Calculated properties

B2GP-PLYP-D3(BJ)//ωB97X-D3(BJ) gives the gas-phase dissociative electron attachment e⁻ + Mo(CO)4(CNMe) → Mo(CO)3(CNMe)⁻ + CO (CNMe: methyl isocyanide) (remark: not checked against measurements) a reaction threshold energy from thermochemistry at 0 K of 0.46 eV.
HSE06 ΔSCF on r²SCAN+rVV10 geometries gives a surface Al atom (bonded to 5 O; 0.6 Å below the adsorbate-free surface's top heavy atom) beside reacted ZnEt2 (split into C2H5Zn (on O) and C2H5 (on Al)) on bare α-Al2O3(0001) (coverage 0.73 per nm²) (remark: its lab check passed, but had no case like this; its calibration, in a metal, may not carry over; other products may be lower) an Al 2p3/2 binding energy (referenced to the vacuum level of the adsorbate-free surface, calibrated to one measured line) of 78.50 eV.
r2SCAN predicts that a Ga atom (bonded to 4 O; 3.28 Å from the defect) at an O vacancy holding one H (charge -1; as H on metal; the missing O was bonded to 1 In, 1 Ga and 2 Zn; nearest metals Ga at 1.9 Å, Zn at 2.4 Å, Zn at 2.5 Å, In at 2.9 Å and Ga at 3.4 Å) in non-crystalline InGaZnO₄ formed by cooling at 270 kelvin per picosecond (remark: not checked against measurements; a learned potential made the glass; it may ionize in a larger cell; metals trap two of the electrons, and in HSE06 such forms are almost never as stable as charge +1; without the cell's charged background, about 0.2 eV higher per unit of positive charge; with the core hole its sign may differ) has an initial-state Ga 1s binding energy relative to the average for gallium in the defect-free film of 0.27 eV and a Ga 1s binding energy shift in the initial-state approximation, relative to the same atom without the defect of -0.24 eV.
r²SCAN + Boltzmann transport with a constant mean free path predicts that Zr₂Zn in No. 139 (r2SCAN-relaxed structure) (remark: not checked against measurements; the lattice has imaginary phonons at 295 K in one or more functionals) has a transverse ordinary magnetoresistance Δρ/ρ0 (three-axis mean, B × mean free path = 100 T·nm) of 0.93 %, a transverse ordinary magnetoresistance Δρ/ρ0 (three-axis mean, B × mean free path = 1000 T·nm) of 38 %, a three-axis-averaged longitudinal orbital magnetoresistance at Bλ = 100 T·nm of 0.41 % and a three-axis-averaged longitudinal orbital magnetoresistance at Bλ = 1000 T·nm of 17 %.
r²SCAN+rVV10 predicts that Al adatom on free-standing O-doped 1H-MoS₂ monolayer (one upper-face S replaced by O) (at the energy maximum along the penetration reaction coordinate) has a z − z_mid, with z_mid the mid-plane of the sheet of -1.03 angstrom, a Bader effective charge of Al, positive for electron loss of 2.37 e, a m_Hirshfeld(Al) of 0.08 μ_B, a net spin moment of 1 μ_B, a shortest Al–O interatomic distance of 1.84 angstrom and a shortest Al–S interatomic distance of 2.09 angstrom.
r²SCAN+rVV10 gives the W(CO)₆/amorphous SiO₂ adsorption system, dried surface with strained, exposed silicon and 1.4 free OH per nm² (0.69 intact molecules per nm²) (remark: one small patch, and a learned potential made the glass; the surface is metastable, as it has a lower form) a closest nonbonded contact between adsorbate O and surface Si of 3.13 angstrom.
r2SCAN predicts that an In atom (bonded to 6 O at 2.13 to 2.30 Å) in a-InGaZnO (In:Ga:Zn = 4:2:3) (quenched, defect-free, sample ID 4) (remark: such values missed their lab check, which had only other elements; a learned potential made the glass) has a quadrupole coupling constant C_Q of ¹¹⁵In of -187 MHz and an electric field gradient asymmetry parameter of 0.27.
rev-vdW-DF2 predicts that SiBr₂CH₃(ads) on Mo(110) (remark: this method missed its lab check; some starts fell apart, so it may be short-lived) has a ΔEf [CH₄(g)/SiH₄(g)/HBr(g)/H₂(g) reference] of -2.29 eV.
optB88-vdW//r²SCAN+rVV10 predicts that the reaction [C4H9S]* + Ru(dmpd)2 → dmpd* + [C4H9S]Ru(dmpd) (Ru(dmpd)2 = bis(2,4-dimethylpentadienyl)ruthenium) at a full inhibitor layer of butanethiol (bound by BuSH → C4H9S* + ½ H2; 5.7 per nm²), less one molecule per cell, on clean Ru(0001) surface (simulation cell cross-section 1.57 nm²) (remark: not checked against measurements; from a constrained structure, not a true saddle) has an apparent activation energy relative to the separated reactants of 5.53 eV and a ΔE‡ (from the adsorbed state) of 6.40 eV.
transition-state theory on optB88-vdW//r²SCAN+rVV10 gives the reaction O-H* + Hf(NMe2)4 → O-Hf(NMe2)3* + HNMe2 (Hf(NMe2)4 = tetrakis(dimethylamido)hafnium) at a full inhibitor layer of trimethoxy(phenyl)silane (bound by SiPh(OMe)3 + H* → SiC8H11O2* + CH4O; 2.5 per nm²) on OH-terminated amorphous HfO₂ (6.7 OH nm⁻²) (in-plane cell area 1.19 nm², pressure of the gas 10 Pa) (remark: not checked against measurements; from a constrained structure, not a true saddle; one patch of a glass that a learned potential made; with estimated vibrations) a log10 of the rate constant from the adsorbed state in s⁻¹ at 250 °C of -33.3.
LC-ωPBE-D3(BJ)/SMD//B3LYP-D4 gives the aqueous cleavage of the Si-O bond of Si(CH3)3-OH (a cluster model of a low-k organosilicate) by HF with H3O⁺ (3 further explicit waters, etchant at 1 mol/L, its parts already together, direct path with no adduct) (remark: this method missed its lab check; the change with temperature is unreliable) a log10 of the per-bond transition state theory rate in s⁻¹ at 80 °C with 1 M preformed etchant complex of 2.6.
PBE0-D3(BJ)/SMD//B3LYP-D4 gives the Ge(SiH₃)₂(OH)-SiH₃ + H₂O₂ reaction in water (Ge–Si bond oxidation, cluster model of SiGe) (3 extra explicit H2O, [etchant] = 1 M, multistep oxidation pathway) (remark: this method missed its lab check) a complexation free energy at 25 °C (reactant complex minus separated reactants) of 14.9 kJ mol⁻¹, a Gibbs free energy of the first transition state (Si-O bond formation and 2 H transfers) relative to the separated reactants at 25 °C of 71.5 kJ mol⁻¹, a relative Gibbs free energy of Int1 (bond unbroken, 25 °C, separated reactants = 0) of 56.7 kJ mol⁻¹, a Gibbs energy at 25 °C of the second transition state, where the germanium–silicon bond breaks, referenced to infinitely separated reactants of 80.0 kJ mol⁻¹, a G_IM2 − ΣG(isolated reactants) at 25 °C (bond-cleaved intermediate with the vacated site unoccupied) of 56.0 kJ mol⁻¹ and a Gibbs energy of the third transition state relative to the separated reactants (Ge-O forms, O-O breaks and 2 H transfers, 25 °C) of 98.5 kJ/mol.
ωB97M-V without VV10//ωB97X-D3(BJ) gives gaseous SbCl2Br (name: bromodichloroantimony) (remark: not checked against measurements) an α_iso (static, electronic) of 13.6 Å³.
LDA predicts that polar orthorhombic (Pca21) Hf0.5Zr0.5O2 with C on 6.25% of the cation sites (stress-free, one quasi-random Hf15Zr15C2O64 cell) (remark: not checked against measurements) has an average high-frequency dielectric constant ε∞ of 5.16.
RPBE gives In at the coincidence-site interface joining Mo(001) to TiN(001) (A = 0.79 nm² per solute, coincidence lattice of 8:9 surface meshes, azimuthal rotation 45°, TiN strained by -0.7% and -0.7%) (remark: not checked against measurements; an idealized interface, with no sites tried inside the TiN) a solute binding energy at the most stable site relative to a substitutional site in bulk Mo, negative if bound of -1.25 eV.
HSE06 predicts that a substitutional Pt atom neighboring interstitial O (Pt_{Si}–Oᵢ) in diamond cubic silicon in No. 227 (charge -1, spin 1/2, about Cs symmetry, nucleus: Si with 4 Si at 2.36 to 2.37 Å, 5.92 Å from the atom with the most spin, mean of 2 alike) (remark: sensitive to the k-mesh; rough, as it's sensitive to the k-mesh; the isotropic part lacks core polarization) has an eigenvalue of A(²⁹Si) closest to zero of -29.5 MHz, an intermediate-magnitude principal value of the ²⁹Si hyperfine tensor of -30.3 MHz and a silicon-29 hyperfine interaction along the principal axis of strongest coupling of -42.2 MHz.
optB88-vdW on rev-vdW-DF2 geometries predicts that an ordered monolayer of the carboxylic acid C19H38O2 (R-COOH → RCOO* + ½ H2, R = octadecyl) on bare Au(111) surface (grafting density 3.92 molecules/nm², 2 per simulation cell) (remark: not checked against measurements; without the herringbone reconstruction) has a ΔE_rxn per molecule (vs uncoated surface + gas, negative if favourable) of -1.86 eV.
scalar-relativistic ωB97M-V predicts that an isolated pair of neutral Br and Ta atoms (lowest electronic state found, relative to the separate atoms) (remark: not checked against measurements) has a potential energy of interaction with the atoms 0.35 Å apart of 8737.0 eV, a potential energy of interaction with the atoms 0.4 Å apart of 5954.9 eV, a potential energy of interaction with the atoms 0.45 Å apart of 4196.6 eV, a potential energy of interaction with the atoms 0.5 Å apart of 3016.0 eV, a potential energy of interaction with the atoms 0.6 Å apart of 1579.3 eV and a potential energy of interaction with the atoms 0.7 Å apart of 878.0 eV.
rev-vdW-DF2 gives adsorbed CHC on the (111) surface of nickel (cell cross-section 0.85 nm^2) (remark: not checked against measurements; the surface itself rearranges) an average formation energy per adsorbate with respect to CH₄ and H₂ gases, 8.3 adsorbates/nm² of 3.12 eV and an average formation energy per adsorbate with respect to CH₄ and H₂ gases, 9.4 adsorbates/nm² of 3.48 eV.
r²SCAN+rVV10 predicts that a slab model of the orthorhombic Pca21 Hf₀.₅Zr₀.₅O₂ (001) surface (free-standing, 12 cation layers) (bulk polarization along c, layer-by-layer Hf/Zr ordering, no adsorbates, face labels follow the as-cut polarization) (remark: not checked against measurements; the film left that phase as it relaxed, and what it became depends on the search) has an interlayer separation Δz between cation planes 1 and 2 (plane 1 at the positive polar surface) of 2.733 angstrom, an interlayer separation Δz between cation planes 2 and 3 (plane 1 at the positive polar surface) of 2.646 angstrom, an interlayer separation Δz between cation planes 3 and 4 (plane 1 at the positive polar surface) of 2.641 angstrom, an interlayer separation Δz between cation planes 4 and 5 (plane 1 at the positive polar surface) of 2.651 angstrom, an interlayer separation Δz between cation planes 5 and 6 (plane 1 at the positive polar surface) of 2.631 angstrom and an interlayer separation Δz between cation planes 6 and 7 (plane 1 at the positive polar surface) of 2.599 angstrom.
HSE06 on r²SCAN geometries predicts that an O atom (neighbours Ga at 1.85 Å (which has 4 O), Ga at 1.86 Å (3 O), In at 2.16 Å (5 O); 2.89 Å from the defect) at an O vacancy (charge +1; the missing O was bonded to 3 Ga; nearest metals Ga at 2.0 Å, Ga at 2.0 Å, Ga at 2.4 Å, In at 3.4 Å and Ga at 3.7 Å) in amorphous In-Ga oxide (In:Ga = 1:1) (remark: not checked against measurements; a learned potential made the glass; it may ionize in a larger cell; this form is never the stable one in HSE06) has an isotropic hyperfine interaction constant of the ¹⁷O nucleus of -98.0 MHz, a principal ¹⁷O hyperfine coupling constant of smallest magnitude of -90.0 MHz, a principal ¹⁷O hyperfine coupling constant of intermediate magnitude of -91.0 MHz and a principal ¹⁷O HFCC (largest in magnitude) of -115 MHz.
PBEsol (partly with r²SCAN force constants) + T-matrix and Boltzmann transport gives a substitutional Fe impurity at the In site (FeIn) in zinc-blende indium phosphide in No. 216 (defect conc. 1E20/cm³, zero charge, 5 unpaired e⁻) (remark: the same calculation in r2SCAN missed its lab check; leaves out scattering by the defect's spin or reorientation) a phonon thermal conductivity degradation (T = 300 K) of 45 % and an additional thermal resistivity at 300 K of 16 m K/kW.
scalar-relativistic CCSD(T) predicts that the Cr–Sr pair (neutral atoms, isolated) (spin-polarized (unrestricted), lowest state found) (remark: unlike r2SCAN's) has a 2M_S at R = 1.2 Å of 2, a 2M_S at R = 1.3 Å of 2, a 2M_S at R = 1.4 Å of 2, a 2M_S at R = 1.6 Å of 2, a 2M_S at R = 2 Å of 6 and a 2M_S at R = 2.2 Å of 6.
HSE06 gives an O vacancy (charge +1; the missing O was bonded to 1 In and 2 Zn; nearest metals Zn at 1.7 Å, Zn at 2.2 Å, In at 2.2 Å, Zn at 2.8 Å and In at 3.2 Å) in a-InGaZnO (In:Ga:Zn = 1:1:2) (remark: not checked against measurements; a learned potential made the glass; it may ionize in a larger cell) a ΔE vs. the mean of the q+1 and q−1 charge states (state q never stable if ΔE > 0) of 0.40 eV.
transition-state theory on ωB97M(2)//PBE0-D3(BJ) predicts that the gas-phase reaction Ta(vinyl)F4 → TaHF4 + C2H2 (remark: not checked against measurements) has a log10(k∞/s⁻¹) at 200 °C of -8.9, a log10(k∞/s⁻¹) at 300 °C of -5.0 and a log10(k∞/s⁻¹) at 400 °C of -2.3.
r²SCAN + Boltzmann transport with a constant mean free path gives SrPdSi in No. 198 (r2SCAN-relaxed structure) (remark: not checked against measurements) a transverse ordinary magnetoresistance Δρ/ρ0 (three-axis mean, B × mean free path = 100 T·nm) of 0.86 %, a transverse ordinary magnetoresistance Δρ/ρ0 (three-axis mean, B × mean free path = 1000 T·nm) of 43 %, a three-axis-averaged longitudinal orbital magnetoresistance at Bλ = 100 T·nm of 0.34 % and a three-axis-averaged longitudinal orbital magnetoresistance at Bλ = 1000 T·nm of 8.7 %.
r²SCAN+rVV10 with PBEsol's Born charges and ε∞ gives CaZrO₃ with the perovskite structure (monodomain (001) epilayer at 0 K, 0% equibiaxial strain, Pnma, pseudocubic a ≤ b, fixed-strain boundary conditions) (remark: not checked against measurements) an effective out-of-plane k value over ±1 MV/cm of 29.3, an induced out-of-plane polarisation at a field of 1 MV/cm of 2.50 μC/cm2 and an out-of-plane energy storage density at 1 MV/cm of 1.25 J/cm³.
transition-state theory on PBE0-D3(BJ) gives the gas-phase reaction Ru(tBu-amd)2(CO)2 + NH3 → Ru(NH2)(tBu-amd)(CO)2 + HtBu-amd (tBu-amd: N,N'-di-tert-butylacetamidinato) (remark: not checked against measurements; the saddle lies below the separated products; the barrier from the reactants' complex may be much higher) a log10 k_eff (s⁻¹) per molecule at 100 Pa co-reactant pressure and 200 °C of -5.5, a log10 k_eff (s⁻¹) per molecule at 100 Pa co-reactant pressure and 300 °C of -4.2 and a log10 k_eff (s⁻¹) per molecule at 100 Pa co-reactant pressure and 400 °C of -3.3.
harmonic transition-state theory on RPBE//rev-vdW-DF2 predicts that (CH₃)₃CNH₂* → CH₃C(CH₃)CH₃* + NH₂* on the N-terminated ε-TaN(10-11) surface (remark: further bonds break past the saddle) has a log10 of the forward rate constant in s⁻¹ at 200 °C of 2.4, a log10 of the forward rate constant in s⁻¹ at 300 °C of 4.4, a log10 of the forward rate constant in s⁻¹ at 400 °C of 5.8, a 300 °C reverse rate constant per site at unit coverages, log10(k/s⁻¹) of -0.9 and a reactive sticking coefficient at 300 °C (log10) of -4.4.
rev-vdW-DF2 predicts that solid Zn2(C10H24N3O)2(Me)2 (C10H24N3O has SMILES CN(C)CC([O-])(CN(C)C)CN(C)C) (molecular solid crystallizing in P21/c, primitive cell containing 2 formula units) has an average zinc–oxygen bond length of 2.042 angstrom, an average zinc–carbon bond length of 1.972 angstrom, an average zinc–nitrogen bond length of 2.208 angstrom, a smallest intermolecular C–H separation of 2.76 angstrom, a smallest intermolecular H–H separation of 2.28 angstrom and a smallest intermolecular C–C separation of 3.65 angstrom.
DD-r²SCAN predicts that Mo on In's site in bixbyite In2O3 in Ia-3 (on the In site with 6 O neighbours at a mean 2.19 Å, net spin 1 μB at charge +2 and 2 μB at charge +1, in a metastable form at charge +2) (remark: the host also self-traps holes; such values missed their lab check) has a vertical luminescence energy for valence-band hole capture, initial defect charge +1 of 1.51 eV and a vertical valence-band-to-defect transition energy, initial charge +2 of 3.39 eV.
r²SCAN + Boltzmann transport with a constant mean free path gives ZrCuGa in No. 194 (r2SCAN-relaxed structure) (remark: not checked against measurements; the lattice has imaginary phonons at 295 K in one or more functionals) a transverse ordinary magnetoresistance Δρ/ρ0 (three-axis mean, B × mean free path = 100 T·nm) of 1.8 %, a transverse ordinary magnetoresistance Δρ/ρ0 (three-axis mean, B × mean free path = 1000 T·nm) of 36 %, a three-axis-averaged longitudinal orbital magnetoresistance at Bλ = 100 T·nm of 1.1 % and a three-axis-averaged longitudinal orbital magnetoresistance at Bλ = 1000 T·nm of 18 %.